DFT results

orthorhombic Pt2Ir3Gd (Cmmm) by PBEsol+U -> near-Fermi-level density of states (DOS, window half-width ≈ 0.4 eV) 0.794 states/eV per atom, DOS spin polarization near E_F 1.24 %, largest local spin magnetic moment μ_spin 6.887 Bohr magnetons